First-principles data

iron niobium sulfide (FeNb2S6) [#8], +1.6% [010] uniaxial strain, lateral dimensions fixed
functional: DFT (LDA)
remark: doubtful
hole effective mass (harmonic mean over directions): 1.869 m0

hafnium platinum nickel germanide (Hf3Pt2NiGe3) [#156]
functional: DFT (r2SCAN)
hole effective mass (harmonic mean over directions): 0.412 m0

tin magnesium oxide (Sn2MgO3) [#31], +2% equibiaxial strain in (001), other strain components zero
functional: BLYP
hole effective mass (harmonic mean over directions): 0.732 m0

ordered Mg0.25Cd0.75Te [#121]
functional: DFT (r2SCAN)
hole effective mass (harmonic mean over directions): 0.279 m0